{"formula": "YAlF6", "sg": "P4/mmm", "xc": "DFT-PBEsol", "remark": "doubtful: the cell and its end members may not have kept one structure", "energy of mixing ΔE_mix (reference states: YF3 and AlF3, both in space group Pm-3m) [meV/atom]": 66.56}